the reaction Ta(CO)* → Ta* + CO* on N-terminated ε-TaN(10-11); harmonic transition-state theory on r²SCAN+rVV10//rev-vdW-DF2 (remark: the same calculation in rev-vdW-DF2 missed its lab check on barriers); log10(kf/s⁻¹) at 200 °C -0.8; log10(kf/s⁻¹) at 300 °C 1.7; log10(kf/s⁻¹) at 400 °C 3.6
surface reaction between N(CH₃)₂* and HCOOH* giving HN(CH₃)₂* and HCOO* on molybdenum (110); harmonic transition-state theory on r²SCAN+rVV10//rev-vdW-DF2 (remark: the same calculation in rev-vdW-DF2 missed its lab check on barriers); log10 k_fwd (s⁻¹ per site, unit coverages) at 200 °C 5.8; log10 k_fwd (s⁻¹ per site, unit coverages) at 300 °C 7.1; log10 k_fwd (s⁻¹ per site, unit coverages) at 400 °C 8.0; log10 of the reverse reaction rate per site in s⁻¹ at unit coverages and 300 °C 3.7
CH₂CH(CH)O* → CH₂CHO* + CH* on Ir(111); harmonic transition-state theory on RPBE//rev-vdW-DF2; log10(kf/s⁻¹) at 200 °C 9.0; log10(kf/s⁻¹) at 300 °C 9.7; log10(kf/s⁻¹) at 400 °C 10.2; log10 of the reverse reaction rate per site in s⁻¹ at unit coverages and 300 °C -0.7
Al(C₂H₅)₃F* + TiF₃* → Al(C₂H₅)₂F* + Ti(C₂H₅)F₃* on Al₃Ti(110) (Al termination); harmonic transition-state theory on RPBE//rev-vdW-DF2 (remark: no saddle was found on the path); log10 k_fwd (s⁻¹ per site, unit coverages) at 200 °C 8.4; log10 k_fwd (s⁻¹ per site, unit coverages) at 300 °C 9.2; log10 k_fwd (s⁻¹ per site, unit coverages) at 400 °C 9.7; log10 of the reverse reaction rate per site in s⁻¹ at unit coverages and 300 °C 6.1